| Crystal | Space group | Case | Functional | Remark | Isotropic component of the ¹⁷⁷Hf hyperfine tensor [MHz] | ¹⁷⁷Hf anisotropic hyperfine parameter b (A∥ = a + 2b) [MHz] |
|---|---|---|---|---|---|---|
| monoclinic hafnia | P2₁/c, No. 14 | W–O complex (W_{Hf}–Oᵢ), charge -1, spin 1/2, about C1 symmetry, nucleus: Hf with 7 O at 2.03 to 2.32 Å, 3.4 Å from the atom with the most spin, mean of 2 alike | PBEsol on HSE06 geometries | hardly checked against measurements for such a metal; the isotropic part lacks core polarization | 11.8 | 0.53 |